First-principles data

Compound & Case & Theory & Remark & IR intensity per cell with the field normal to the surface [km/mol] \\
\hline
α-cristobalite SiO2(101) with 4.9 single silanols per nm² & band of the bend of CH bonded to two C and Hf (the 2nd highest in wavenumber of 6 such; 2 modes per cell) at the reacting site after the step O-H* + HfCp2Me2 → O-Hf(C5H5)2Me* + CH4, 1.6 nm² cell & r²SCAN+rVV10 & not checked against measurements; the product may have lower forms & 0.2 \\